First-principles data

With r²SCAN+rVV10, we obtain for a substrate-free HfO2 film 6 cation layers thick, cut parallel to the (110) plane of the tetragonal P42/nmc crystal (Miller indices referred to a 3.6 × 3.6 × 5.2 Å cell, 2 H2O adsorbed per 26 Å² surface cell on each side) (remark: not checked against measurements; it may have no barrier to the lower form; the bare film was held to its symmetry; sensitive to the arrangement of H; only metastable) an IE shift vs. bare film (from bulk Ev, avg. of both faces) of -2.35 eV.

With r²SCAN with a full core hole, we obtain for an O atom (neighbours Ga at 1.86 Å (which has 4 O), Zn at 1.99 Å (4 O), In at 2.13 Å (5 O); 1.7 Å from the defect) at an O vacancy (charge +2; the missing O was bonded to 1 In, 1 Ga and 1 Zn; nearest metals Zn at 2.0 Å, In at 2.3 Å, Ga at 2.9 Å, Zn at 3.2 Å and Ga at 3.3 Å) in low-density a-InGaZnO4 (ρ = 4.75 g/cm³) (smeared by 1 eV, energy axis anchored to the peak position measured for ZnO) (remark: such values missed their lab check; a learned potential made the glass) a photon energy at which the O K-edge absorption cross section first reaches 0.25 Mb of 531.76 eV, a centroid energy of the O K-edge absorption spectrum between 528 and 548 eV of 538.52 eV, an E_peak (O K-edge XAS, peak 1 of 3) of 534.7 eV, an energy of the 2nd of 3 peaks in the O K-edge XANES of 542.3 eV and an O K-edge XAS peak energy E_peak (3rd of 3) of 546.4 eV.

Calculations on Cl/TiN(100) with 5.6 Cl atoms nm⁻² adsorbed on the originally clean surface (surface area of 0.71 nm² per cell) with r²SCAN+rVV10 yield an avg. Bader partial charge, added Cl on 1 Ti of -0.56 e and a mean length of the Cl-Ti bonds formed by added Cl with Ti coordination number 1 of 2.235 Å.

Calculations on (CH3)3CN-covered Mo/Si-terminated tetragonal MoSi2(110) (in-plane cell area 1.25 nm²) with rev-vdW-DF2 yield a WF at 3.2 per nm² of 3.12 eV and an average Bader charge per adsorbate at a coverage of 3.2 nm⁻² of -1.41 e.